Simulation summary

Ir(111) with a quarter monolayer of O adsorbed at fcc hollows in a (2×2) pattern, surface Ir atom (bonded to O and 9 Ir, and to Si of the adsorbate; 1.2 Å below the adsorbate-free surface's top heavy atom) beside intact adsorbed SiBr4, areal coverage of 0.98 per square nanometer by RPBE ΔSCF on r2SCAN+rVV10 geometries (remark: its lab check passed, but had no case like this; at best metastable, as a reacted form is lower) => core-level Ir 4f7/2 binding energy (from the Fermi level, calibrated to one measured line) 60.61 eV, core-level Ir 4f7/2 binding-energy shift (relative to the substrate's own line) -0.20 eV